Calculated properties

Crystal	Space group	Functional	ΔH$_{f}$ [eV atom⁻¹]
LaAg2	P6/mmm	MACE-MPA-0 (machine-learned potential)	-0.31